DFT results

r²SCAN gives a neutral aluminum vacancy defect (site 6 of 7) in GaAl$_{7}$P$_{4}$As$_{4}$ (space group P1) (32-atom supercell) (remark: doubtful: the moment doesn't fit the electron count, so bands are partly filled on this k-mesh) a calculated largest spacing between adjacent energy levels near the Fermi level of 1.150 eV and a calculated ε(lowest unoccupied) − ε(highest occupied) of 0.000 eV. MS0 predicts that a silicon atom occupying a boron lattice site (site 2 of 2) in GaBP$_{2}$ (space group P3m1) (1 out of 8) has a calculated largest spacing between adjacent energy levels near the Fermi level of 0.412 eV and a calculated ε(lowest unoccupied) − ε(highest occupied) of 0.000 eV.